Computed values

r2SCAN molecular dynamics predicts that the Ge PKA in ordered Si0.5Ge0.5 [F-43m, no. 216] (bonded to 4 Si, 144-atom cell at 0 K, kicked about 3° off [-1-1-1], 3° from pointing at a bonded neighbour, on a line that passes 0.1 Å from the Si atom 2.4 Å ahead, one trajectory after a recoil of 11.9 eV) has a potential energy relative to the perfect crystal at 7.07 fs of 1.34 eV, a potential energy relative to the perfect crystal at 9.2 fs of 2.32 eV, a potential energy relative to the perfect crystal at 13.92 fs of 4.44 eV, a potential energy relative to the perfect crystal at 19.23 fs of 4.49 eV, a potential energy relative to the perfect crystal at 26.51 fs of 3.81 eV and a potential energy relative to the perfect crystal at 40.28 fs of 5.29 eV.